At the vdW-DF3-opt2 level, monoclinic Sr$_{2}$Ag$_{4}$AlPbGe$_{2}$ [C2, No. 5] shows a DOS within ~0.4 eV of E$_{F}$ of 0.362 states/eV per atom.
At the PBEsol level, tetragonal CrPt$_{2}$Ni intermetallic [P4/mmm, No. 123] shows a DOS within ~0.4 eV of E$_{F}$ of 1.161 states/eV per atom, a spin polarization around the Fermi energy of 62.34 % and a largest single-site spin moment (m$_{max}$) of 2.531 Bohr magnetons.
According to optB88-vdW, orthorhombic WPt$_{2}$Cu intermetallic [Cmmm, No. 65] has a DOS within ~0.4 eV of E$_{F}$ of 0.509 states/eV per atom.
According to OFR2, tetragonal niobium titanium germanide NbTiGe [I4/mmm, No. 139] has a DOS within ~0.4 eV of E$_{F}$ of 0.650 states/eV per atom.
At the r2SCAN+rVV10 level, trigonal Pb$_{5}$SnS$_{5}$Te [P3m1, No. 156] (-3% biaxial strain in (11$\bar{2}$0), no Poisson relaxation) shows a DOS within ~0.4 eV of E$_{F}$ of 0.077 states/eV per atom.
At the PBEsol level, monoclinic SrCaAu$_{2}$Ag$_{2}$ intermetallic [C2/m, No. 12] shows a DOS within ~0.4 eV of E$_{F}$ of 0.345 states/eV per atom and a maximum zone-centre vibrational frequency of the computational cell of 193.3 1/cm.
At the r2SCAN level, monoclinic Sc$_{6}$Bi$_{2}$SbS$_{3}$ [C2/m, No. 12] (+1.6% uniaxial deformation along [010], cell otherwise fixed) shows a DOS within ~0.4 eV of E$_{F}$ of 0.481 states/eV per atom, a strain energy E$_{s}$ of 2.356 meV atom⁻¹ and a uniaxial stress (tension positive) of 2.110 GPa.
At the BEEF-vdW level, monoclinic Sn$_{2}$Ge$_{7}$Si [Cm, No. 8] shows a DOS within ~0.4 eV of E$_{F}$ of 0.064 states/eV per atom.
According to r2SCAN, orthorhombic BaMnNiSbAs [C222$_{1}$, No. 20] has a DOS within ~0.4 eV of E$_{F}$ of 0.548 states/eV per atom, a spin polarization around the Fermi energy of 39.64 %, a polycrystalline shear modulus in the Voigt-Reuss-Hill approximation of 20.78 GPa, a polycrystalline Young's modulus (Hill) of 54.48 GPa, a maximum zone-centre vibrational frequency of the computational cell of 257.2 1/cm and a largest single-site spin moment (m$_{max}$) of 3.759 Bohr magnetons.
According to r2SCAN+rVV10, hexagonal tantalum aluminum boride Ta$_{3}$AlB$_{8}$ [P6/mmm, No. 191] has a DOS within ~0.4 eV of E$_{F}$ of 0.224 states/eV per atom.
According to LAK, rhombohedral Mn$_{3}$Fe$_{5}$ intermetallic [R32, No. 155] has a DOS within ~0.4 eV of E$_{F}$ of 0.680 states/eV per atom, a spin polarization around the Fermi energy of -61.56 % and a largest single-site spin moment (m$_{max}$) of 3.555 Bohr magnetons.
According to LDA, monoclinic ZrScRh$_{10}$ intermetallic [C2/m, No. 12] (-2.25% [100] uniaxial strain) has a DOS within ~0.4 eV of E$_{F}$ of 1.098 states/eV per atom, a strain energy E$_{s}$ of 5.231 meV atom⁻¹ and a uniaxial stress (tension positive) of -5.359 GPa.
According to r2SCAN, Ge11Sn5 [P3m1] has a DOS within ~0.4 eV of E$_{F}$ of 0.130 states/eV per atom.
According to rMS-RPBEl, hexagonal molybdenum tungsten nitride Mo$_{3}$WN$_{4}$ [P$\bar{6}$m2, No. 187] has a DOS within ~0.4 eV of E$_{F}$ of 0.523 states/eV per atom.
At the r2SCAN+rVV10 level, orthorhombic LiMg$_{2}$Hf$_{3}$Ir$_{6}$ intermetallic [Immm, No. 71] shows a DOS within ~0.4 eV of E$_{F}$ of 0.280 states/eV per atom.
At the PBEsol level, orthorhombic palladium platinum germanide PdPt$_{5}$Ge$_{3}$ [Amm2, No. 38] shows a DOS within ~0.4 eV of E$_{F}$ of 0.231 states/eV per atom, a polycrystalline shear modulus in the Voigt-Reuss-Hill approximation of 41.11 GPa, a polycrystalline Young's modulus (Hill) of 115.7 GPa, a maximum zone-centre vibrational frequency of the computational cell of 252.3 1/cm, a Poisson's ratio from the Hill-averaged bulk and shear moduli of 0.407 and a v$_{L}$ (polycrystal) of 4.070 km/s.
At the r2SCAN level, tetragonal tin silicide Sn$_{9}$Si [I$\bar{4}$, No. 82] shows a DOS within ~0.4 eV of E$_{F}$ of 0.041 states/eV per atom and a maximum zone-centre vibrational frequency of the computational cell of 317.2 1/cm.
At the vdW-DF-cx level, rhombohedral cobalt rhodium selenide CoRh$_{3}$Se$_{8}$ [R$\bar{3}$m, No. 166] shows a DOS within ~0.4 eV of E$_{F}$ of 0.806 states/eV per atom.
At the HSEsol+SOC level, monoclinic La$_{6}$As$_{3}$PSe$_{2}$ [C2, No. 5] shows a DOS within ~0.4 eV of E$_{F}$ of 0.271 states/eV per atom and an energy relative to the composition-weighted average of La$_{3}$As$_{2}$Se and La$_{3}$P$_{2}$Se in their Immm forms of 1.007 meV atom⁻¹.
At the r2SCAN level, orthorhombic strontium platinum arsenide SrPtAs [Fdd2, No. 43] shows a DOS within ~0.4 eV of E$_{F}$ of 0.393 states/eV per atom.
According to PBEsol, trigonal hafnium niobium titanium nitride HfNb$_{3}$Ti$_{2}$N$_{6}$ [P3m1, No. 156] (keeping the HfNb$_{3}$V$_{2}$N$_{6}$ lattice) has a DOS within ~0.4 eV of E$_{F}$ of 0.338 states/eV per atom.
At the PBEsol level, tetragonal niobium vanadium fluoride NbVF$_{6}$ [I4/mmm, No. 139] (biaxially strained by +4.5% in the (001) plane) shows a DOS within ~0.4 eV of E$_{F}$ of 0.479 states/eV per atom, a maximum zone-centre vibrational frequency of the computational cell of 551.7 1/cm, a largest single-site spin moment (m$_{max}$) of 2.087 Bohr magnetons, a strain energy E$_{s}$ of 43.99 meV atom⁻¹ and an average in-plane normal stress (+ tensile, − compressive) of 8.800 GPa.
At the optB88-vdW level, orthorhombic Hf$_{3}$Rh$_{6}$Zn$_{2}$Ga intermetallic [Immm, No. 71] shows a DOS within ~0.4 eV of E$_{F}$ of 0.372 states/eV per atom.
According to HSE06, monoclinic CaRu$_{2}$S$_{5}$O [Cm, No. 8] has a DOS within ~0.4 eV of E$_{F}$ of 0.210 states/eV per atom.